Relaxed structures from a DFT study of these cases:
- interstitial S in RhAl (Pm-3m)
- a neutral Al vacancy in RhAl (Pm-3m)
- S trapped at a vacancy of Al in RhAl (Pm-3m)
- a neutral Rh vacancy in RhAl (Pm-3m)
- S trapped at a vacancy of Rh in RhAl (Pm-3m)
- S migration by the interstitial mechanism in RhAl (Pm-3m)

They can include metastable forms, forms that only their symmetry keeps from distorting, and reference structures, such as a clean host or a free molecule. Many lattices were held, and may come from another functional. Learned potentials proposed many of the starting structures, and made any amorphous part.

A supercell (54 Al, 54 Rh and 1 S atoms), relaxed in r2SCAN:
109
Lattice="8.9405 0 8.9405 0 8.9405 8.9405 0 -8.9405 8.9405" pbc="T T T"
Al 1.472 -1.545 4.508
Al 1.356 1.49 4.977
Rh 2.995 -0.039 5.988
Rh 5.951 0 5.953
Al 1.489 -4.465 7.433
Al 4.459 1.49 7.447
Al 1.489 -1.496 7.468
Al 4.476 -1.494 7.457
Al 1.489 4.476 7.468
Al 1.495 1.49 7.559
Rh 2.983 -2.956 8.932
Rh 5.968 -2.96 8.938
Rh 5.953 0.004 8.932
Rh 5.953 2.975 8.933
Rh 2.983 5.936 8.932
Rh 2.983 0.002 8.957
Rh 2.983 2.978 8.957
Al 1.356 -7.45 9.923
Al 1.472 -4.415 10.393
Al 4.523 -4.396 10.388
Al 1.489 -1.47 10.437
Al 4.476 -1.461 10.435
Al 7.457 -1.483 10.441
Al 1.485 1.49 10.446
Al 4.471 1.49 10.433
Al 7.444 1.49 10.419
Al 1.489 4.45 10.437
Al 4.476 4.44 10.434
Al 1.472 7.395 10.393
S 1.983 -7.452 11.92
Rh 3.088 -5.567 11.921
Rh 0.009 -2.959 11.921
Rh 5.978 -2.949 11.921
Rh 2.996 -2.849 11.921
Rh -0.001 0.005 11.921
Rh 2.977 0.032 11.921
Rh 5.953 0.014 11.921
Rh 8.908 -0.023 11.921
Rh 2.977 2.947 11.921
Rh -0.001 2.975 11.921
Rh 5.953 2.966 11.921
Rh 8.91 3.002 11.921
Rh 2.997 5.828 11.921
Rh 0.009 5.939 11.921
Rh 5.978 5.929 11.921
Rh 3.089 8.545 11.921
Al 4.437 -7.451 13.379
Al 7.449 -4.47 13.398
Al 1.472 -4.415 13.449
Al 1.489 -1.47 13.405
Al 4.476 -1.461 13.407
Al 7.457 -1.484 13.401
Al 1.485 1.49 13.395
Al 4.471 1.49 13.409
Al 7.444 1.49 13.423
Al 1.489 4.45 13.405
Al 4.476 4.44 13.407
Al 7.457 4.463 13.401
Al 4.523 -4.396 13.453
Al 4.524 7.375 13.454
Rh 5.951 -5.961 14.893
Rh 2.995 -5.921 14.929
Rh 2.983 -2.956 14.91
Rh 5.968 -2.96 14.904
Rh 8.932 -2.994 14.905
Rh 2.983 0.002 14.884
Rh 5.953 0.004 14.909
Rh 2.983 2.978 14.884
Rh 5.953 2.976 14.909
Rh 2.983 5.936 14.91
Rh 5.968 5.94 14.904
Rh 8.932 5.974 14.905
Rh 8.885 -0.054 14.977
Rh 8.885 3.034 14.977
Al 1.495 1.49 16.282
Al 7.43 -7.451 16.359
Al 4.476 -4.466 16.398
Al 7.425 -4.46 16.356
Al 1.489 -1.496 16.374
Al 4.476 -1.495 16.384
Al 7.425 -1.5 16.426
Al 4.459 1.49 16.395
Al 7.43 1.49 16.424
Al 4.476 4.474 16.384
Al 7.425 4.48 16.426
Al 7.425 7.44 16.356
Rh 8.885 -5.907 17.805
Rh 8.885 8.886 17.805
Rh 5.969 -3 17.878
Rh 8.932 -2.966 17.877
Rh 2.996 -0.039 17.853
Rh 5.952 0 17.889
Rh 8.927 0 17.909
Rh 2.995 3.019 17.853
Rh 5.951 2.98 17.889
Rh 8.927 2.98 17.909
Rh 8.932 5.946 17.877
Al 4.524 -1.565 19.328
Al 7.457 -4.477 19.381
Al 7.449 -1.491 19.384
Al 4.437 1.49 19.403
Al 7.436 1.49 19.393
Al 7.449 4.471 19.384
Rh 5.976 -0.009 20.861
Rh 5.975 2.988 20.861
Al 7.449 -1.491 22.339
Al 7.436 1.49 22.33
Rh 8.927 0 23.813
Rh 8.927 2.98 23.813

A supercell (53 Al, 54 Rh and 1 S atoms), relaxed in r2SCAN:
108
Lattice="8.9405 0 8.9405 0 8.9405 8.9405 0 -8.9405 8.9405" pbc="T T T"
Al 1.491 -1.543 4.471
S 1.493 1.109 4.471
Rh 0.002 -2.985 5.961
Rh 3.002 0.019 5.969
Al 1.491 -4.47 7.447
Al 1.491 4.467 7.449
Al 1.491 -1.492 7.454
Al 4.47 -1.489 7.451
Al 1.49 1.523 7.471
Al 4.478 1.498 7.457
Rh 0 -5.957 8.921
Rh 0.001 -2.978 8.942
Rh 2.982 -2.979 8.942
Rh 5.962 -2.978 8.943
Rh 0.001 0.002 8.945
Rh 2.981 0.002 8.946
Rh 5.962 0.001 8.942
Rh 0 5.962 8.941
Rh 0 2.983 8.96
Rh 2.982 2.983 8.961
Al 1.491 -7.418 10.411
Al 1.491 -4.473 10.433
Al 4.465 -4.475 10.437
Al 1.491 -1.487 10.433
Al 4.468 -1.489 10.433
Al 7.452 -1.489 10.433
Al 1.491 1.49 10.436
Al 4.467 1.491 10.434
Al 7.444 1.498 10.427
Al 1.491 4.47 10.435
Al 4.47 4.473 10.432
Al 1.491 7.448 10.428
Rh 3.015 -5.929 11.888
Rh 0.003 -2.969 11.922
Rh 2.978 -2.969 11.923
Rh 5.959 -2.979 11.921
Rh 0.003 0.002 11.923
Rh 2.978 0.002 11.924
Rh 5.95 0.001 11.92
Rh 8.92 0.019 11.914
Rh 0.005 2.979 11.926
Rh 2.976 2.979 11.926
Rh 5.94 2.984 11.92
Rh 0.002 5.956 11.922
Rh 2.981 5.955 11.922
Al 4.498 -7.416 13.411
Al 1.491 -4.501 13.411
Al 4.47 -4.473 13.411
Al 7.455 -4.47 13.412
Al 1.49 -1.489 13.411
Al 4.466 -1.488 13.412
Al 7.441 -1.495 13.412
Al 1.49 1.488 13.411
Al 4.464 1.49 13.411
Al 7.424 1.525 13.412
Al 1.491 4.462 13.412
Al 4.467 4.471 13.412
Al 7.452 4.468 13.411
Al 4.481 7.445 13.411
Rh 5.982 -5.957 14.903
Rh 3.014 -5.929 14.934
Rh 0.003 -2.969 14.9
Rh 2.978 -2.969 14.9
Rh 5.959 -2.98 14.903
Rh 0.003 0.002 14.899
Rh 2.977 0.002 14.899
Rh 5.949 0 14.904
Rh 8.919 0.019 14.909
Rh 0.005 2.979 14.897
Rh 2.976 2.979 14.897
Rh 5.939 2.984 14.903
Rh 8.907 3.012 14.934
Rh 2.98 5.956 14.902
Rh 5.963 5.961 14.903
Al 7.455 -7.45 16.39
Al 4.465 -4.476 16.386
Al 7.452 -4.467 16.39
Al 1.491 -1.487 16.39
Al 4.468 -1.49 16.39
Al 7.452 -1.489 16.391
Al 1.491 1.49 16.386
Al 4.467 1.491 16.389
Al 7.444 1.499 16.396
Al 4.47 4.474 16.391
Al 7.458 4.465 16.387
Al 7.454 7.452 16.391
Rh 5.961 -5.955 17.882
Rh 2.982 -2.979 17.881
Rh 5.962 -2.979 17.882
Rh 0.001 0.002 17.877
Rh 2.981 0.001 17.876
Rh 5.961 0 17.881
Rh 2.982 2.983 17.862
Rh 5.961 2.986 17.881
Al 7.458 -4.475 19.377
Al 4.471 -1.49 19.372
Al 7.454 -1.489 19.373
Al 4.478 1.498 19.366
Al 7.455 1.491 19.374
Al 7.452 4.474 19.373
Rh 8.907 -5.928 20.828
Rh 5.964 -2.979 20.861
Rh 3.002 0.018 20.853
Rh 5.972 0 20.859
Rh 5.982 2.984 20.86
Al 7.456 -1.487 22.352
Al 7.457 1.49 22.352
Rh 5.971 0 23.844

A supercell (54 Al, 53 Rh and 1 S atoms), relaxed in r2SCAN:
108
Lattice="8.9405 0 8.9405 0 8.9405 8.9405 0 -8.9405 8.9405" pbc="T T T"
Rh 0.001 -2.973 2.978
Rh 0.001 2.981 2.992
Rh 0.002 -0.016 3.072
Al 1.488 -1.489 4.481
Al 1.487 1.487 4.484
Rh 0.001 -2.984 5.961
Rh 2.977 -2.979 5.964
Rh 0.001 0.001 6.01
Rh 2.981 -0.002 5.962
Rh 0 2.986 5.968
Rh 2.977 2.98 5.965
Al 1.494 -4.479 7.449
Al 1.485 -1.494 7.457
Al 4.463 -1.489 7.453
Al 1.485 1.489 7.457
Al 4.46 1.488 7.455
Al 1.487 4.475 7.456
Rh 0.002 -5.928 8.941
Rh 0 -2.988 8.94
Rh 2.981 -2.983 8.94
Rh 5.966 -2.971 8.94
Rh -0.001 -0.011 8.939
Rh 2.932 0.001 8.94
Rh 5.87 -0.014 8.941
Rh 0 2.962 8.94
Rh 2.973 2.986 8.94
Rh 5.952 2.979 8.94
Rh 0.001 5.934 8.94
Al 1.494 -4.478 10.432
Al 4.477 -4.468 10.426
Al 1.485 -1.494 10.423
Al 4.463 -1.489 10.427
Al 7.474 -1.465 10.407
Al 1.485 1.488 10.423
Al 4.459 1.488 10.425
Al 1.487 4.475 10.424
Al 4.464 4.473 10.426
Al 1.467 7.474 10.408
Al 1.542 -7.442 10.483
Al 7.397 1.499 10.485
Rh 2.994 -5.952 11.936
Rh 0.001 -2.984 11.92
Rh 2.977 -2.979 11.917
Rh 5.959 -2.981 11.923
Rh 0 0 11.868
Rh 2.981 -0.002 11.918
Rh 5.961 -0.007 11.924
Rh 0 2.987 11.912
Rh 2.976 2.979 11.916
Rh 5.948 2.988 11.936
Rh 2.983 5.96 11.923
Rh 2.981 8.933 11.924
Al 4.471 -7.457 13.411
Al 1.488 -4.466 13.418
Al 4.471 -4.463 13.411
Al 7.453 -4.467 13.404
Al 1.488 -1.488 13.4
Al 4.471 -1.491 13.411
Al 7.454 -1.489 13.421
Al 1.486 1.486 13.396
Al 4.47 1.483 13.411
Al 7.455 1.486 13.424
Al 1.488 4.474 13.403
Al 4.471 4.478 13.411
Al 7.453 4.474 13.418
Al 4.471 7.449 13.411
Rh 0.001 -0.015 14.807
Rh 5.948 -5.952 14.886
Rh 0 -2.974 14.903
Rh 2.983 -2.981 14.898
Rh 5.964 -2.979 14.904
Rh 2.981 -0.007 14.898
Rh 5.961 -0.002 14.903
Rh 0.001 2.981 14.889
Rh 2.993 2.988 14.886
Rh 5.965 2.979 14.905
Rh 5.959 5.959 14.898
Rh 5.961 8.933 14.898
Al 7.4 -7.443 16.337
Al 1.54 1.496 16.339
Al 4.464 -4.468 16.395
Al 7.447 -4.479 16.389
Al 1.466 -1.464 16.415
Al 4.478 -1.489 16.394
Al 7.456 -1.494 16.397
Al 4.482 1.488 16.395
Al 7.456 1.488 16.398
Al 4.477 4.473 16.395
Al 7.454 4.475 16.397
Al 7.476 7.477 16.415
S 8.937 -8.454 17.887
Rh 2.976 -2.969 17.881
Rh 5.96 -2.983 17.881
Rh 3.069 -0.012 17.881
Rh 6.006 0.001 17.881
Rh 2.989 2.978 17.881
Rh 5.968 2.986 17.881
Al 7.447 -4.479 19.372
Al 4.479 -1.489 19.368
Al 7.456 -1.494 19.364
Al 4.482 1.488 19.366
Al 7.456 1.488 19.363
Al 7.454 4.475 19.364
Rh 5.964 -2.98 20.857
Rh 5.961 -0.002 20.859
Rh 5.965 2.979 20.856
Al 7.454 -1.488 22.34
Al 7.455 1.486 22.337
